First-principles data

1. interstitial O in amorphous Ga-Zn oxide (Ga:Zn = 2:1), at a site where it rests at charge 0 as a peroxide ion, with O bonded to Ga at 1.90 Å, and O bonded to Zn at 2.05 Å, Zn at 2.08 Å, Ga at 2.19 Å, Fermi level at the conduction band minimum, against ½O2: r2SCAN (remark: a learned potential made the glass; not checked against measurements, and a related check on crystals missed; one site in one model) E^f (q = 0) 0.63 eV
2. CHCHCHCHCCHCH on η2-CuAl(001), Al/Cu termination, axes chosen so that b < c < a: r²SCAN+rVV10//rev-vdW-DF2 (remark: the same calculation in rev-vdW-DF2 missed its lab check) ΔE_form (ref. CH4(g) and H2(g)) 9.26 eV
3. SiH2I adsorbed on the I-precovered (5.6 nm⁻²), Si-terminated (112) surface of tetragonal MoSi2, lateral cell area: 1.24 nm²: RPBE//rev-vdW-DF2 (remark: the same calculation in rev-vdW-DF2 missed its lab check on clean surfaces; the surface itself rearranges; the layer rearranges into a higher form than its reference, and a lower one may exist; an adsorbed state may be short-lived; the search may have missed a lower arrangement of the layer) reaction energy to form it from the gases SiH4, HI and H2 0.64 eV, change in adsorption energy relative to the clean surface (positive = weaker binding) 1.77 eV
4. MeCp-precovered Ir(111) (1.9 ligands/nm²) with adsorbed CH3CHI, lateral cell area: 1.61 nm²: r²SCAN+rVV10//rev-vdW-DF2 (remark: the same calculation in rev-vdW-DF2 missed its lab check on clean surfaces) reaction energy to form it from the gases CH4, HI and H2 0.45 eV
5. CHCHCCH on the (111) surface of platinum: r²SCAN+rVV10//rev-vdW-DF2 (remark: the same calculation in rev-vdW-DF2 missed its lab check) ΔE_form (ref. CH4(g) and H2(g)) 4.46 eV
6. cyclo-C(CH3)(O)CHCCCH adsorbed on Rh(100): r²SCAN+rVV10//rev-vdW-DF2 (remark: the same calculation in rev-vdW-DF2 missed its lab check) reaction energy to form it from the gases CH4, H2O and H2 6.75 eV
7. chlorine interstitial (Cl_i) in low-density amorphous InGaZnO4, density 4.75 g/cc, at a site hosting a chloride anion at q = -1, Cl coordinated to two Zn (2.31 Å, 2.41 Å), EF = EC, ½Cl2 reference: HISS (remark: a learned potential made the glass; not checked against measurements; one site in one model) E^f (q = -1) -2.50 eV
8. nitrogen interstitial near the heterointerface of an amorphous HfO2 film on amorphous InGaZn4O7, 0.6 Å into the amorphous HfO2 from interface 2, bonded to 3 O at charge +5, bonded to 1 Hf + 1 In + 1 O + 1 Zn at charge -1, Fermi level at the VBM of amorphous InGaZn4O7, against N2 molecules: r2SCAN (remark: one site in one model; includes a wider rearrangement of the stack; not converged with the cell's size; its depth differs with its charge; not checked against measurements) defect formation energy E_f for q = +5 -1.38 eV, defect formation energy E_f for q = +4 -0.99 eV, defect formation energy E_f for q = +3 -0.46 eV
9. adsorbed SiHCl2 on NiSi(111) (mixed Ni/Si termination, Cl precoverage 6.9 nm⁻²), lateral cell area: 1.16 nm²: RPBE//rev-vdW-DF2 (remark: the same calculation in rev-vdW-DF2 missed its lab check on clean surfaces) reaction energy to form it from the gases HCl, SiH4 and H2 -0.39 eV, change in adsorption energy relative to the clean surface (positive = weaker binding) 1.51 eV
10. CH2CHCH on Al/Rh-terminated RhAl(110) at an initial Al adatom coverage of 11.9 × 10¹⁴ cm⁻², lateral cell area: 1.01 nm²: r²SCAN+rVV10//rev-vdW-DF2 (remark: the same calculation in rev-vdW-DF2 missed its lab check on clean surfaces) ΔE_form (ref. CH4(g) and H2(g)) 2.94 eV, change in adsorption energy relative to the clean surface (positive = weaker binding) -0.51 eV
11. CH adsorbed on Si-terminated Mo3Si(110) precovered with 11.1 C per nm², 1.35 nm² cell: r²SCAN+rVV10//rev-vdW-DF2 (remark: the same calculation in rev-vdW-DF2 missed its lab check on clean surfaces; the surface itself rearranges; the layer rearranges into a lower form than its reference; an adsorbed state may be short-lived; may include a further rebuilding of the surface) ΔE_form (ref. CH4(g) and H2(g)) 1.10 eV, change in adsorption energy relative to the clean surface (positive = weaker binding) -0.37 eV
12. SiH2Cl adsorbed on the Si-terminated CoSi2(111) surface pre-covered by 9.0 Cl nm⁻², lateral cell area: 1.12 nm²: r²SCAN+rVV10//rev-vdW-DF2 (remark: the same calculation in rev-vdW-DF2 missed its lab check on clean surfaces; may include a further rebuilding of the surface) reaction energy to form it from the gases SiH4, HCl and H2 -0.52 eV, change in adsorption energy relative to the clean surface (positive = weaker binding) 1.38 eV
13. SiFI adsorbed on Si-terminated HfSi(210) (axes b < c < a): r²SCAN+rVV10//rev-vdW-DF2 (remark: the same calculation in rev-vdW-DF2 missed its lab check) energy of formation from HF(g), SiH4(g), HI(g) and H2(g) -3.08 eV
14. interstitial-type C defect near the boundary of a SiO2 layer on Si3N4, 1.3 Å into the amorphous SiO2 from interface 2, bonded to 1 N + 1 O + 1 Si at charge +2, bonded to 1 O + 2 Si at charge -2, Fermi level at the VBM of amorphous Si3N4, against graphite: HISS (remark: one site in one model; not checked against measurements) defect formation energy E_f for q = -1 5.84 eV, defect formation energy E_f for q = -2 10.25 eV
15. NiCpN adsorbed on Al-terminated NiAl(100): rev-vdW-DF2 (remark: this method missed its lab check) formation energy relative to Ni(s), CH4(g), NH3(g) and H2(g) 4.09 eV
16. SiHCl2 adsorbed on Co/Si-terminated CoSi(100) precovered with 3.2 Me-amd per nm², 1.56 nm² cell, Me-amd: N,N'-dimethylacetamidinate: optB88-vdW//rev-vdW-DF2 (remark: the same calculation in rev-vdW-DF2 missed its lab check on clean surfaces; the layer has a lower arrangement that the search missed) reaction energy to form it from the gases HCl, SiH4 and H2 -2.29 eV